r2SCAN+rVV10 run on Fr2LiNbSe4 (Fddd) finished: field gradient Vzz (Nb) = -1.23 ×10²¹ V/m², field gradient's asymmetry (Nb) = 0.78, quadrupole coupling size (Nb) = 9.49 MHz, highest NQR line (Nb) = 1.50 MHz, field gradient Vzz (Se) = 1.06 ×10²¹ V/m², field gradient's asymmetry (Se) = 0.16